DFT results

Calculations on an O atom (bonded to 2 Ga and 2 Zn; to 2 Ga and 1 Zn without the defect; 2.51 Å from the defect) at an O vacancy holding one H (charge -1; as H on metal; the missing O was bonded to 1 In, 1 Ga and 1 Zn; nearest metals In at 1.5 Å, Ga at 1.7 Å, Zn at 1.9 Å, Zn at 3.4 Å and Zn at 3.4 Å) in a-InGaZnO4 at a low density of 5.24 g/cm³ with DFT (r2SCAN) (remark: such values missed their lab check; a learned potential made the glass; metals trap two of the electrons, and in HSE06 such forms are almost never as stable as charge +1) yield a nuclear quadrupole coupling constant C_Q of ¹⁷O of 4.77 MHz and an EFG tensor asymmetry of 0.23.